First-principles data

PBE gives the (010) surface of Cd2SnO4 [Pbam] (15.2 Å film) an avg. NN distance rNN of 2.128 Å, a vertical distance between the film's topmost and bottommost nuclei of 13.81 Å and a shortest nearest-neighbor distance of 2.062 Å.
PBE gives the (10-10) surface of ZrN [P63/mmc] (11.1 Å film) an avg. NN distance rNN of 2.253 Å, a vertical distance between the film's topmost and bottommost nuclei of 9.683 Å and a shortest nearest-neighbor distance of 2.207 Å.